With HSE06@PBE, we obtain for monoclinic LuO$_9$Ta$_3$ (space group P2$_1$/m) ((100) in-plane biaxial strain of -1.5%) a calculated band gap of 5.47 eV.